Calculated properties

Ta2NbO7F (space group Cmmm); r2SCAN meta-GGA; m$_h$* (∥ c) 1.4 m₀; hole mass along the a-axis 2.1 m₀; m*$_h$,b 5.5 m₀
hexagonal europium(III) perchlorate (Eu(ClO$_4$)$_3$) (space group #176); r2SCAN meta-GGA; effective mass of holes in the a–b plane 38 m₀; m$_h$* (∥ c) 16 m₀
paralstonite barium calcium carbonate; r2SCAN meta-GGA; effective mass of holes in the a–b plane 2.1 m₀
rhombohedral Cs$_2$KNp$_3$S$_8$ (space group #160); r2SCAN+rVV10; effective mass of holes in the a–b plane 3.9 m₀; m$_h$* (∥ c) 4.7 m₀